Relaxed structures from a DFT study of the reaction Si-H + HBr → Si-Br + H2 of one molecule with one Si-H bond in hydrogenated amorphous silicon carbide (SiC:H) with 42% H (modelled as Si40C44H60)

They can include metastable forms, forms that only their symmetry keeps from distorting, and reference structures, such as a clean host or a free molecule. Many lattices were held, and may come from another functional. Learned potentials proposed many of the starting structures, and made any amorphous part.

A cell of the film with the gas or its products, at a minimum along the reaction's path (1 Br, 44 C, 61 H and 40 Si atoms), relaxed in r2SCAN+rVV10:
146
Lattice="11.5108 0.0147 0.3365 0.017 11.3964 0.351 0.337 0.3487 11.2962" pbc="T T T"
C 2.915 0.752 0.352
H 0.68 6.514 0.384
H 7.453 1.261 0.468
Si 1.155 1.447 0.515
C 4.405 3.623 0.649
H 10.256 3.815 0.551
H 6.637 8.091 0.627
H 8.937 6.198 0.725
C 8.051 0.502 1.022
H 3.52 4.177 0.979
C 11.181 0.317 1.094
Si 10.36 8.089 1.059
H 5.392 10.093 1.189
Si 9.64 1.476 1.334
H 5.003 3.378 1.532
H 6.936 5.389 1.56
C 9.461 6.582 1.609
Si 1.707 8.875 1.794
H 10.22 5.824 1.858
C 1.097 2.509 2.066
H 1.852 3.307 2.114
H 0.12 2.992 2.186
C 5.285 10.466 2.215
H 1.947 5.661 2.331
Si 3.595 11.369 2.318
Si 6.743 0.148 2.371
H 4.755 6.624 2.42
H 7.912 4.296 2.519
H 6.735 8.445 2.485
C 11.265 8.893 2.534
H 6.191 1.526 2.568
C 7.255 5.175 2.59
H 9.687 1.979 2.739
Si 2.343 7.012 2.815
H 8.316 8.996 2.881
H 3.765 2.179 2.994
C 2.794 9.818 3.005
Si 11.063 10.675 2.955
H 6.37 4.883 3.144
Si 8.336 6.648 3.055
C 4.217 7.15 3.224
C 7.514 8.323 3.244
C 3.367 1.216 3.312
Si 4.463 9.082 3.303
H 9.679 10.851 3.451
Si 1.531 1.448 3.617
H 11.401 4.942 3.926
C 0.679 11.152 4.103
H 3.917 0.91 4.208
C 1.264 7.727 4.288
Si 10.908 8.096 4.313
Br 4.251 4.03 4.437
H 1.842 5.085 4.409
C 7.321 11.031 4.453
C 9.433 6.672 4.574
Si 1.84 9.68 4.578
H 8.359 11.34 4.583
H 0.421 3.273 4.664
H 6.703 0.26 4.78
Si 6.967 9.224 4.827
H 8.505 3.792 4.911
Si 4.594 6.255 4.857
H 6.574 4.901 5.024
C 5.115 9.253 5.04
C 1.158 2.593 5.102
H 9.931 2.776 5.11
Si 10.479 5.247 5.058
H 9.837 0.44 5.159
H 2.064 3.203 5.184
Si 1.613 6.219 5.31
C 9.463 3.707 5.442
C 6.363 5.856 5.505
H 4.86 8.299 5.533
H 4.546 0.357 5.874
Si 8.055 6.637 5.939
C 10.634 9.172 5.88
Si 11.055 11.044 5.853
C 3.23 6.602 6.177
C 7.619 8.367 6.391
Si 4.435 10.284 6.441
H 6.056 5.541 6.515
C 11.511 5.937 6.525
C 2.558 9.814 6.479
H 8.318 11.52 6.618
Si 0.627 2.135 6.851
H 3.449 5.867 6.967
Si 9.122 9.191 7.012
Si 11.427 7.8 7.102
Si 2.36 8.052 7.111
C 11.587 0.348 7.155
Si 9.204 3.803 7.28
C 8.485 5.567 7.511
C 8.523 10.943 7.524
H 5.433 7.188 7.617
Si 0.291 4.93 7.733
H 8.16 2.864 7.785
H 7.471 5.278 7.844
Si 6.428 8.263 7.837
H 1.75 4.649 7.888
Si 1.571 10.784 7.941
H 3.839 0.402 8.001
H 6.427 1.086 8.027
C 5.54 9.894 7.952
C 10.851 3.348 8.107
C 10.044 8.103 8.341
H 4.536 3.004 8.476
Si 6.929 11.078 8.515
Si 10.025 11.42 8.516
C 2.895 0.305 8.553
Si 2.236 2.067 8.65
H 4.905 9.867 8.848
Si 8.913 6.752 8.899
C 2.763 7.797 8.914
H 2.619 6.722 9.101
H 3.827 7.995 9.095
C 3.718 3.082 9.206
H 11.479 5.782 9.25
H 3.474 4.146 9.311
C 7.357 7.683 9.392
Si 10.453 9.455 9.548
C 0.691 10.066 9.499
C 9.986 0.9 9.773
Si 10.744 2.616 9.868
H 6.668 6.963 9.866
C 0.977 2.023 10.001
H 9.379 5.994 10.093
Si 1.72 8.698 10.184
C 7.286 10.692 10.294
H 4.835 10.917 10.526
H 1.65 4.858 10.587
H 11.513 6.977 10.599
H 5.687 1.807 10.662
Si 7.738 8.933 10.744
Si 3.396 11.158 10.676
Si 4.366 2.466 10.897
H 6.435 11.075 10.858
Si 11.65 11.706 10.859
C 0.527 7.575 11.006
Si 8.839 11.251 11.146
C 9.535 9.427 11.209
H 8.972 3.679 11.323
H 5.339 4.65 11.32
H 1.771 4.771 11.317
C 10.009 3.331 11.437
C 2.803 9.533 11.403
H 3.732 8.951 11.555

A cell of the film after the reaction, with the volatile product taken out (1 Br, 44 C, 59 H and 40 Si atoms), relaxed in r2SCAN+rVV10:
144
Lattice="11.5108 0.0147 0.3365 0.017 11.3964 0.351 0.337 0.3487 11.2962" pbc="T T T"
C 2.911 0.754 0.356
H 0.689 6.467 0.355
H 7.453 1.252 0.463
Si 1.152 1.45 0.519
H 10.25 3.814 0.548
C 4.339 3.654 0.649
H 6.647 8.078 0.628
H 8.948 6.19 0.725
H 3.431 4.207 0.915
C 8.052 0.497 1.02
C 11.18 0.317 1.097
Si 10.374 8.076 1.059
H 5.394 10.095 1.19
Si 9.638 1.474 1.334
H 4.89 3.435 1.569
H 6.938 5.395 1.556
C 9.47 6.574 1.611
Si 1.714 8.873 1.793
H 10.224 5.813 1.866
C 1.091 2.512 2.068
H 1.836 3.319 2.112
H 0.109 2.983 2.191
C 5.287 10.467 2.216
H 1.952 5.661 2.332
Si 3.596 11.37 2.32
Si 6.745 0.149 2.372
H 4.759 6.626 2.418
H 7.908 4.298 2.517
H 6.742 8.45 2.484
C 11.273 8.89 2.531
H 6.194 1.528 2.567
C 7.255 5.18 2.587
H 9.683 1.976 2.739
Si 2.348 7.011 2.816
H 8.323 8.998 2.88
H 3.766 2.179 2.996
C 2.797 9.818 3.006
Si 11.065 10.671 2.955
H 6.367 4.891 3.139
Si 8.34 6.649 3.053
C 4.221 7.151 3.223
C 7.52 8.325 3.242
C 3.366 1.216 3.314
Si 4.466 9.082 3.303
H 9.681 10.841 3.452
Si 1.53 1.45 3.617
H 11.406 4.941 3.926
C 0.681 11.15 4.103
H 3.915 0.911 4.211
C 1.269 7.726 4.288
Si 10.913 8.094 4.312
Br 4.254 4.03 4.434
H 1.845 5.082 4.41
C 7.324 11.032 4.453
C 9.436 6.671 4.572
Si 1.844 9.679 4.578
H 8.362 11.342 4.582
H 0.427 3.275 4.668
H 6.706 0.26 4.781
Si 6.972 9.224 4.827
H 8.508 3.791 4.906
Si 4.598 6.255 4.855
H 6.577 4.899 5.021
C 5.12 9.253 5.04
C 1.16 2.591 5.105
H 9.934 2.774 5.106
Si 10.481 5.246 5.056
H 9.839 0.437 5.161
H 2.068 3.197 5.19
Si 1.616 6.217 5.311
C 9.466 3.705 5.438
C 6.366 5.855 5.502
H 4.865 8.298 5.532
H 4.552 0.355 5.875
Si 8.058 6.636 5.937
C 10.638 9.169 5.878
Si 11.058 11.041 5.854
C 3.234 6.601 6.175
C 7.623 8.366 6.391
Si 4.44 10.283 6.442
H 6.059 5.541 6.512
C 11.513 5.936 6.524
C 2.563 9.813 6.479
H 8.322 11.517 6.622
Si 0.626 2.13 6.852
H 3.455 5.866 6.965
Si 9.126 9.188 7.011
Si 11.432 7.798 7.1
Si 2.364 8.051 7.11
C 11.59 0.343 7.156
Si 9.205 3.8 7.275
C 8.488 5.564 7.508
C 8.527 10.939 7.526
H 5.438 7.186 7.615
Si 0.301 4.92 7.726
H 8.159 2.862 7.779
H 1.758 4.625 7.847
H 7.473 5.277 7.841
Si 6.433 8.26 7.838
Si 1.576 10.782 7.943
H 3.841 0.41 8.002
H 6.433 1.082 8.038
C 5.545 9.891 7.955
C 10.849 3.344 8.105
C 10.049 8.1 8.339
H 4.51 3.1 8.503
Si 6.934 11.073 8.519
Si 10.029 11.415 8.517
C 2.897 0.308 8.554
Si 2.23 2.068 8.651
H 4.908 9.864 8.849
Si 8.919 6.747 8.896
C 2.773 7.794 8.912
H 2.627 6.719 9.097
H 3.837 7.99 9.09
C 3.683 3.108 9.228
H 11.518 5.765 9.255
H 3.377 4.153 9.368
C 7.363 7.677 9.391
Si 10.459 9.449 9.548
C 0.698 10.06 9.502
C 9.988 0.895 9.775
Si 10.741 2.615 9.867
H 6.675 6.956 9.864
C 0.975 2.031 10.004
H 9.392 5.988 10.086
Si 1.732 8.691 10.184
C 7.293 10.681 10.297
H 4.84 10.933 10.528
H 11.515 6.987 10.576
H 5.679 1.846 10.67
Si 7.747 8.922 10.745
Si 3.399 11.163 10.678
Si 4.347 2.483 10.906
H 6.442 11.064 10.862
Si 11.652 11.706 10.864
C 0.542 7.556 10.998
Si 8.845 11.242 11.148
C 9.545 9.416 11.209
H 8.965 3.674 11.322
H 5.301 4.672 11.338
C 10.003 3.329 11.435
C 2.812 9.533 11.402
H 3.743 8.954 11.557

A cell of the film after the reaction, with the volatile product taken out (1 Br, 44 C, 59 H and 40 Si atoms), relaxed in r2SCAN+rVV10:
144
Lattice="11.5108 0.0147 0.3365 0.017 11.3964 0.351 0.337 0.3487 11.2962" pbc="T T T"
C 2.91 0.756 0.358
H 0.689 6.461 0.351
H 7.454 1.251 0.463
Si 1.151 1.45 0.522
C 4.295 3.679 0.636
H 10.249 3.813 0.551
H 6.65 8.077 0.63
H 8.951 6.187 0.726
H 3.377 4.248 0.82
C 8.052 0.496 1.022
C 11.18 0.317 1.099
Si 10.377 8.074 1.06
H 5.396 10.093 1.192
Si 9.637 1.473 1.336
H 4.781 3.488 1.597
H 6.935 5.401 1.555
C 9.472 6.573 1.612
Si 1.716 8.873 1.794
H 10.226 5.813 1.869
C 1.091 2.512 2.071
H 1.839 3.316 2.114
H 0.11 2.987 2.195
C 5.287 10.467 2.218
H 1.952 5.66 2.337
Si 3.596 11.371 2.321
Si 6.745 0.15 2.372
H 4.76 6.626 2.42
H 7.905 4.3 2.513
H 6.741 8.446 2.486
C 11.275 8.889 2.532
H 6.193 1.529 2.564
C 7.253 5.183 2.585
H 9.683 1.976 2.741
Si 2.349 7.01 2.817
H 8.323 9 2.877
H 3.764 2.179 3.001
C 2.798 9.818 3.008
Si 11.065 10.67 2.956
H 6.366 4.893 3.138
Si 8.341 6.649 3.054
C 4.222 7.15 3.225
C 7.522 8.326 3.243
C 3.365 1.215 3.316
Si 4.467 9.082 3.306
H 9.68 10.838 3.453
Si 1.529 1.449 3.619
H 11.409 4.942 3.928
C 0.681 11.149 4.104
H 3.912 0.909 4.215
C 1.271 7.724 4.29
Si 10.916 8.092 4.313
Br 4.258 4.028 4.445
H 1.848 5.078 4.415
C 7.324 11.034 4.454
C 9.437 6.669 4.573
Si 1.844 9.679 4.58
H 8.361 11.346 4.584
H 0.462 3.301 4.675
H 6.704 0.26 4.782
Si 6.974 9.225 4.828
H 8.517 3.782 4.903
Si 4.599 6.255 4.858
H 6.58 4.899 5.022
C 5.122 9.253 5.042
C 1.169 2.589 5.111
H 9.949 2.774 5.111
Si 10.483 5.246 5.057
H 9.839 0.436 5.162
H 2.095 3.168 5.21
Si 1.618 6.215 5.313
C 9.472 3.703 5.439
C 6.368 5.854 5.503
H 4.868 8.297 5.534
H 4.554 0.355 5.878
Si 8.059 6.635 5.938
C 10.639 9.168 5.879
Si 11.058 11.04 5.855
C 3.236 6.602 6.178
C 7.624 8.365 6.392
Si 4.441 10.282 6.444
H 6.061 5.539 6.513
C 11.515 5.935 6.526
C 2.564 9.814 6.481
H 8.321 11.515 6.623
Si 0.624 2.128 6.855
H 3.457 5.867 6.968
Si 9.128 9.187 7.012
Si 11.434 7.796 7.101
Si 2.365 8.051 7.111
C 11.59 0.341 7.158
Si 9.207 3.799 7.276
C 8.49 5.564 7.509
C 8.527 10.937 7.527
H 5.44 7.182 7.619
Si 0.304 4.919 7.727
H 8.16 2.861 7.778
H 1.761 4.619 7.843
H 7.475 5.277 7.843
Si 6.434 8.258 7.84
Si 1.576 10.781 7.945
H 3.84 0.41 8.004
H 6.434 1.079 8.041
C 5.545 9.889 7.957
C 10.849 3.343 8.107
C 10.051 8.1 8.341
H 4.512 3.078 8.491
Si 6.935 11.071 8.522
Si 10.029 11.414 8.519
C 2.897 0.307 8.556
Si 2.229 2.066 8.652
Si 8.922 6.746 8.896
C 2.774 7.795 8.913
H 4.909 9.862 8.852
H 2.628 6.72 9.098
H 3.838 7.992 9.09
C 3.69 3.101 9.22
H 11.528 5.765 9.257
H 3.397 4.151 9.352
C 7.367 7.675 9.393
Si 10.461 9.449 9.549
C 0.699 10.061 9.505
C 9.989 0.895 9.777
Si 10.74 2.614 9.869
H 6.678 6.954 9.866
C 0.975 2.031 10.007
H 9.395 5.988 10.087
Si 1.734 8.692 10.186
C 7.294 10.679 10.299
H 4.842 10.94 10.531
H 11.516 6.992 10.573
H 5.683 1.862 10.697
Si 7.749 8.921 10.747
Si 3.4 11.164 10.68
Si 4.342 2.488 10.91
H 6.443 11.061 10.864
Si 11.653 11.706 10.865
C 0.544 7.555 10.999
C 9.547 9.414 11.211
Si 8.847 11.24 11.15
H 8.965 3.675 11.324
H 5.303 4.67 11.346
C 10.002 3.328 11.437
C 2.815 9.533 11.403
H 3.746 8.954 11.557

A cell of the film with the gas or its products, at a minimum along the reaction's path (1 Br, 44 C, 61 H and 40 Si atoms), relaxed in r2SCAN+rVV10:
146
Lattice="11.5108 0.0147 0.3365 0.017 11.3964 0.351 0.337 0.3487 11.2962" pbc="T T T"
C 2.83 0.713 0.291
H 7.432 1.235 0.344
H 0.679 6.43 0.253
Si 1.091 1.403 0.452
H 10.458 3.69 0.504
H 2.824 4.175 0.506
H 6.637 8.023 0.497
C 3.825 3.735 0.589
H 8.909 6.174 0.568
C 8.027 0.477 0.902
Si 10.36 8.036 0.946
C 11.133 0.265 1
H 5.362 10.111 1.081
Si 9.616 1.432 1.243
H 6.895 5.358 1.416
C 9.432 6.531 1.465
H 4.068 3.64 1.651
H 10.171 5.751 1.707
Si 1.708 8.865 1.688
C 1.019 2.461 2.01
H 1.723 3.302 2.043
C 5.264 10.472 2.112
H 1.941 5.659 2.21
Si 3.578 11.38 2.242
Si 6.73 0.137 2.263
H 4.743 6.65 2.263
H 6.735 8.434 2.349
H 7.787 4.242 2.429
C 11.261 8.852 2.419
H 6.203 1.524 2.474
H 11.532 2.902 2.497
C 7.179 5.157 2.459
H 9.637 1.905 2.66
Si 2.349 7.004 2.695
H 8.32 8.959 2.769
Si 8.308 6.608 2.912
C 2.783 9.817 2.913
Si 11.04 10.628 2.86
H 6.266 4.934 3.004
H 3.797 2.207 3.087
C 4.219 7.157 3.088
C 7.504 8.292 3.114
Si 4.454 9.075 3.191
C 3.365 1.216 3.268
H 9.661 10.782 3.372
Si 1.518 1.421 3.541
H 11.45 4.934 3.79
C 0.667 11.122 4.006
H 3.853 0.817 4.165
C 1.266 7.686 4.174
Si 10.909 8.051 4.186
H 4.156 4.759 4.292
H 1.927 5.029 4.3
C 7.312 10.997 4.338
C 9.423 6.616 4.422
Si 1.833 9.648 4.481
H 8.347 11.314 4.476
H 0.678 3.387 4.64
H 6.686 0.214 4.67
H 8.597 3.676 4.733
Si 4.554 6.153 4.677
Si 6.955 9.186 4.702
H 6.506 4.753 4.926
Si 10.505 5.219 4.908
C 5.107 9.229 4.928
H 10.065 2.728 4.995
H 9.819 0.396 5.062
C 1.27 2.567 5.057
H 2.268 3.009 5.196
Si 1.638 6.174 5.189
C 9.543 3.643 5.288
C 6.319 5.742 5.361
H 4.845 8.263 5.391
Si 11.04 11.001 5.749
H 4.551 0.318 5.801
Si 8.03 6.564 5.773
C 10.627 9.125 5.751
C 3.239 6.574 6.056
C 7.607 8.299 6.251
Si 4.432 10.24 6.34
H 6.017 5.5 6.394
C 11.524 5.893 6.391
C 2.553 9.78 6.378
H 8.3 11.453 6.507
Si 0.634 2.092 6.774
H 3.469 5.839 6.844
Si 9.114 9.127 6.878
Si 11.438 7.761 6.973
Si 2.367 8.009 6.995
C 11.577 0.31 7.05
Si 9.263 3.792 7.114
C 8.508 5.53 7.337
C 8.514 10.877 7.411
H 5.436 7.125 7.509
H 8.189 2.827 7.587
Si 0.334 4.886 7.597
H 1.784 4.544 7.676
H 7.495 5.242 7.664
Si 6.43 8.203 7.713
C 5.536 9.835 7.849
Si 1.563 10.741 7.843
H 3.824 0.368 7.919
H 6.432 1.031 7.924
C 10.853 3.321 8.011
C 10.052 8.068 8.209
H 4.554 2.822 8.438
Si 6.925 11.015 8.409
Si 10.012 11.377 8.408
Si 2.215 2.016 8.58
Si 8.931 6.704 8.749
H 4.903 9.799 8.747
C 2.76 7.757 8.803
C 2.895 11.655 8.817
H 7.53 3.302 8.852
H 2.609 6.683 8.99
H 3.825 7.946 8.985
C 3.719 2.997 9.127
H 11.615 5.753 9.123
H 3.543 4.08 9.155
C 7.38 7.635 9.259
Si 10.447 9.41 9.434
C 0.68 10.024 9.4
C 9.962 0.872 9.662
H 6.691 6.916 9.729
Si 10.73 2.589 9.782
C 0.953 1.989 9.923
H 9.456 5.945 9.913
Br 6.952 4.075 9.955
Si 1.724 8.658 10.08
C 7.279 10.635 10.186
H 11.511 6.951 10.469
H 4.828 10.986 10.457
Si 7.745 8.876 10.623
Si 3.375 11.142 10.597
H 6.421 11.006 10.748
Si 11.624 11.667 10.764
H 5.583 1.878 10.927
Si 4.226 2.483 10.901
C 0.534 7.519 10.895
Si 8.825 11.209 11.04
C 9.535 9.382 11.097
C 2.81 9.499 11.295
C 10.085 3.308 11.391
H 9.104 3.787 11.352
H 4.853 4.812 11.448
H 3.739 8.918 11.45

A cell of the film with the gas or its products, at a minimum along the reaction's path (1 Br, 44 C, 61 H and 40 Si atoms), relaxed in r2SCAN+rVV10:
146
Lattice="11.5108 0.0147 0.3365 0.017 11.3964 0.351 0.337 0.3487 11.2962" pbc="T T T"
C 2.914 0.765 0.319
H 0.705 6.459 0.309
H 7.462 1.239 0.405
Si 1.153 1.444 0.484
H 10.292 3.785 0.522
C 4.197 3.72 0.605
H 8.969 6.182 0.627
H 6.666 8.039 0.58
H 3.265 4.293 0.677
C 8.058 0.481 0.962
Si 10.385 8.065 1.003
C 11.187 0.307 1.053
H 5.384 10.128 1.137
Si 9.642 1.457 1.288
H 7.015 5.305 1.424
C 9.471 6.554 1.529
H 4.577 3.543 1.616
Si 1.724 8.9 1.736
H 10.22 5.79 1.79
C 1.094 2.505 2.039
H 1.833 3.317 2.071
H 0.11 2.97 2.168
H 1.945 5.69 2.242
C 5.29 10.487 2.168
Si 6.76 0.145 2.322
H 4.746 6.669 2.306
Si 3.615 11.411 2.291
H 6.759 8.463 2.413
H 6.231 1.534 2.524
C 7.207 5.172 2.498
C 11.276 8.888 2.475
H 7.781 4.238 2.585
H 9.678 1.951 2.698
Si 2.356 7.031 2.74
H 8.346 8.978 2.84
Si 11.066 10.666 2.911
H 6.244 5.017 2.978
Si 8.328 6.626 2.961
C 2.8 9.851 2.96
H 3.816 2.236 3.146
C 4.225 7.174 3.134
C 7.527 8.311 3.178
Si 4.468 9.093 3.242
C 3.392 1.241 3.326
H 9.683 10.836 3.408
Si 1.542 1.451 3.588
H 11.391 4.844 3.887
C 0.681 11.153 4.062
H 3.879 0.837 4.224
C 1.276 7.708 4.221
Si 10.922 8.072 4.239
H 4.173 4.773 4.342
H 1.913 5.052 4.333
C 7.327 11.01 4.4
C 9.437 6.629 4.477
Si 1.848 9.676 4.531
H 8.363 11.32 4.543
H 6.703 0.232 4.728
H 0.62 3.379 4.67
Si 4.569 6.169 4.726
Si 6.965 9.203 4.766
H 8.505 3.712 4.904
H 6.552 4.813 4.87
H 5.66 2.545 5.021
Si 10.474 5.21 5.004
C 5.117 9.231 4.979
H 9.821 0.407 5.123
C 1.256 2.596 5.095
H 9.957 2.727 5.155
H 2.232 3.088 5.222
Si 1.64 6.192 5.233
C 9.456 3.655 5.448
C 6.349 5.759 5.381
H 4.868 8.257 5.43
H 6.009 2.53 5.682
Si 8.043 6.605 5.819
C 10.635 9.144 5.81
Si 11.051 11.023 5.804
H 4.587 0.288 5.894
C 3.246 6.585 6.101
C 7.612 8.32 6.316
H 6.06 5.417 6.389
C 11.529 5.908 6.45
C 2.556 9.791 6.429
Si 4.441 10.213 6.408
H 8.284 11.472 6.581
Si 0.64 2.118 6.818
H 3.475 5.849 6.888
Si 9.118 9.151 6.944
Si 11.446 7.779 7.029
Si 2.371 8.019 7.046
C 11.582 0.335 7.104
Si 9.261 3.899 7.27
C 8.53 5.629 7.399
C 8.498 10.894 7.485
H 5.516 7.002 7.578
H 1.811 4.559 7.712
Si 0.363 4.909 7.657
H 7.521 5.339 7.736
Si 6.438 8.143 7.781
H 6.178 0.848 7.92
C 5.511 9.732 7.915
Si 1.58 10.769 7.893
H 3.848 0.398 7.95
C 10.87 3.353 8.076
C 10.079 8.099 8.279
Br 7.615 2.85 8.418
H 4.539 3.02 8.446
C 2.903 0.297 8.503
Si 6.876 10.949 8.463
Si 10.014 11.398 8.468
Si 2.237 2.054 8.614
Si 8.959 6.749 8.824
H 4.879 9.717 8.814
C 2.765 7.756 8.854
H 2.577 6.687 9.038
H 3.836 7.906 9.03
C 3.71 3.085 9.165
H 11.659 5.778 9.184
H 3.445 4.147 9.261
C 7.396 7.635 9.348
Si 10.475 9.442 9.493
C 0.712 10.048 9.452
C 10.008 0.873 9.73
Si 10.744 2.602 9.834
H 6.736 6.891 9.825
C 0.982 2.023 9.967
H 9.456 5.931 9.966
Si 1.752 8.682 10.131
C 7.29 10.645 10.246
H 11.538 6.983 10.527
H 4.857 10.976 10.475
Si 3.413 11.174 10.631
H 5.691 1.909 10.728
Si 7.762 8.89 10.698
H 6.445 11.021 10.823
Si 11.665 11.689 10.817
Si 4.331 2.51 10.88
C 0.561 7.55 10.954
Si 8.848 11.222 11.089
C 9.556 9.399 11.153
H 8.994 3.688 11.295
C 2.832 9.538 11.343
C 10.022 3.319 11.406
H 5.265 4.7 11.379
H 3.764 8.965 11.512

A cell of the film after the reaction, with the volatile product taken out (1 Br, 44 C, 59 H and 40 Si atoms), relaxed in r2SCAN+rVV10:
144
Lattice="11.5108 0.0147 0.3365 0.017 11.3964 0.351 0.337 0.3487 11.2962" pbc="T T T"
C 2.913 0.768 0.32
H 0.708 6.46 0.31
H 7.459 1.236 0.404
Si 1.15 1.446 0.484
H 10.279 3.79 0.518
C 4.204 3.72 0.61
H 8.968 6.186 0.626
H 6.673 8.029 0.582
H 3.274 4.294 0.691
C 8.057 0.48 0.962
Si 10.387 8.066 1.003
C 11.185 0.31 1.052
H 5.383 10.13 1.138
Si 9.638 1.458 1.285
H 7.015 5.306 1.427
C 9.473 6.556 1.528
H 4.592 3.538 1.616
Si 1.724 8.903 1.736
H 10.22 5.79 1.788
C 1.092 2.506 2.039
H 1.832 3.319 2.071
H 0.108 2.972 2.168
H 1.945 5.694 2.243
C 5.289 10.49 2.17
Si 6.76 0.145 2.323
H 4.746 6.674 2.304
Si 3.615 11.416 2.292
H 6.732 8.432 2.423
H 6.235 1.534 2.529
C 7.212 5.17 2.5
C 11.276 8.89 2.475
H 7.79 4.239 2.581
H 9.675 1.955 2.695
Si 2.356 7.035 2.741
H 8.316 8.982 2.812
Si 11.065 10.669 2.911
H 6.253 5.012 2.984
Si 8.331 6.626 2.961
C 2.8 9.855 2.961
C 4.225 7.178 3.134
H 3.819 2.239 3.151
C 7.517 8.306 3.175
Si 4.467 9.097 3.243
C 3.392 1.244 3.328
H 9.682 10.838 3.409
Si 1.542 1.453 3.588
H 11.403 4.859 3.881
C 0.68 11.156 4.063
H 3.879 0.84 4.224
C 1.276 7.712 4.222
Si 10.921 8.076 4.24
H 4.167 4.777 4.339
H 1.916 5.056 4.334
C 7.33 11.008 4.401
C 9.439 6.632 4.475
Si 1.848 9.68 4.531
H 8.367 11.315 4.542
H 6.707 0.23 4.73
H 0.616 3.38 4.669
Si 4.568 6.17 4.723
Si 6.964 9.2 4.766
H 8.516 3.719 4.891
H 6.543 4.795 4.887
Si 10.481 5.216 4.997
C 5.117 9.233 4.98
H 9.819 0.409 5.125
C 1.255 2.599 5.094
H 9.965 2.731 5.142
H 2.23 3.093 5.22
Si 1.642 6.197 5.234
C 9.466 3.66 5.435
C 6.347 5.752 5.383
H 4.864 8.26 5.432
Si 8.044 6.601 5.817
C 10.634 9.146 5.811
Si 11.049 11.025 5.805
H 4.601 0.293 5.896
C 3.247 6.589 6.101
C 7.61 8.315 6.315
H 6.056 5.435 6.398
C 11.531 5.911 6.448
C 2.558 9.797 6.429
Si 4.444 10.216 6.409
H 8.28 11.468 6.585
Si 0.639 2.12 6.817
H 3.477 5.853 6.888
Si 9.117 9.148 6.944
Si 11.447 7.781 7.028
Si 2.373 8.024 7.046
C 11.581 0.336 7.105
Si 9.264 3.898 7.258
C 8.533 5.627 7.397
C 8.495 10.889 7.488
H 5.515 6.997 7.583
H 1.81 4.561 7.712
Si 0.363 4.91 7.655
H 7.525 5.336 7.736
Si 6.437 8.139 7.782
H 6.168 0.838 7.938
C 5.51 9.728 7.916
Si 1.58 10.771 7.894
H 3.847 0.401 7.952
C 10.869 3.353 8.073
C 10.08 8.097 8.279
Br 7.608 2.832 8.361
C 2.903 0.301 8.505
H 4.532 3.04 8.453
Si 6.874 10.943 8.47
Si 10.012 11.396 8.468
Si 2.235 2.057 8.615
Si 8.962 6.747 8.823
H 4.877 9.714 8.815
C 2.766 7.759 8.854
H 2.578 6.69 9.036
H 3.837 7.909 9.031
C 3.703 3.094 9.171
H 11.657 5.779 9.183
H 3.428 4.152 9.273
C 7.399 7.632 9.348
Si 10.476 9.441 9.492
C 0.712 10.049 9.453
C 10.004 0.873 9.729
Si 10.741 2.603 9.832
H 6.739 6.887 9.825
C 0.979 2.024 9.966
H 9.458 5.928 9.965
Si 1.753 8.684 10.131
C 7.289 10.637 10.251
H 11.54 6.984 10.527
H 4.857 10.979 10.475
Si 3.413 11.177 10.632
H 5.688 1.911 10.72
Si 7.765 8.885 10.7
H 6.444 11.014 10.828
Si 11.663 11.69 10.817
Si 4.329 2.513 10.882
C 0.563 7.551 10.954
Si 8.847 11.22 11.09
C 9.558 9.398 11.153
H 8.984 3.681 11.287
C 2.832 9.541 11.344
C 10.014 3.319 11.401
H 5.27 4.7 11.379
H 3.764 8.968 11.513
